Computed values

r2SCAN predicts that cubic Zr26Pd27Sn27 (F-43m, no. 216) has a bulk modulus of 125 GPa.
r2SCAN gives tetragonal TaNb2O6 (P-42_1m, no. 113) a bulk modulus of 244 GPa.
r2SCAN predicts that triclinic LiScZr15O31 (P1, no. 1) has a bulk modulus of 187 GPa.
r2SCAN+U predicts that t-BaSnF4 has a bulk modulus of 26 GPa.
r2SCAN+D4 gives monoclinic Y2Te3 (C2/m, no. 12) a bulk modulus of 24 GPa.
r2SCAN predicts that CoIr2Al3 (P4/mmm) has a bulk modulus of 228 GPa.
r2SCAN+U predicts that orthorhombic LuTiO3 (Pnma, no. 62) has a bulk modulus of 189 GPa.
r2SCAN predicts that monoclinic LiSc4Zn5 (C2/m, no. 12) has a bulk modulus of 72 GPa.
r2SCAN+rVV10 predicts that orthorhombic ZnSiSe2 (Pnma, no. 62) has a bulk modulus of 33 GPa.
r2SCAN predicts that Au4In7Bi (P-43m) has a bulk modulus of 67 GPa.
r2SCAN predicts that tetragonal ScTiTa2C3N (P4/nmm, no. 129) has a bulk modulus of 283 GPa.
r2SCAN predicts that tetragonal Zn4BeS5 (I-4m2, no. 119) has a bulk modulus of 82 GPa.
PBEsol gives orthorhombic Hf2TiTa5Au2 (Pmma, no. 51) a bulk modulus of 173 GPa.
r2SCAN predicts that Pd9B (P-31m) has a bulk modulus of 177 GPa.
PBEsol predicts that Mg5Pt6Tl (P4/mmm) has a bulk modulus of 136 GPa.
r2SCAN gives rhombohedral MgNiGe3O8 (R-3m, no. 166) a bulk modulus of 129 GPa.
r2SCAN predicts that tetragonal FeNiSi4 (P4/mmm, no. 123) has a bulk modulus of 169 GPa.
r2SCAN gives monoclinic SrCa3CdO5 (Cm, no. 8) a bulk modulus of 114 GPa.
r2SCAN+U gives α-NaVO3 (C2/c, no. 15) a bulk modulus of 37 GPa.
r2SCAN gives tetragonal La4O5Te (I-4, no. 82) a bulk modulus of 102 GPa.
r2SCAN predicts that orthorhombic Ni3O4 (Cmmm, no. 65) has a bulk modulus of 168 GPa.
r2SCAN gives hexagonal Co3Ni2BeGe3 (P6_3/mmc, no. 194) a bulk modulus of 172 GPa.
r2SCAN predicts that tetragonal Ag4Zn3 (I4/mmm, no. 139) has a bulk modulus of 104 GPa.
r2SCAN gives trigonal GeSiHCl (P3m1, no. 156) a bulk modulus of 18 GPa.